Simulation summary

r²SCAN run on Cd2Ti4N3 (space group P-6m2) finished: density = 6.64 g/cm³, energy above competing phases = 14 meV/atom, cohesive energy = 5.28 eV/atom, states at Fermi level = 0.49 per eV per atom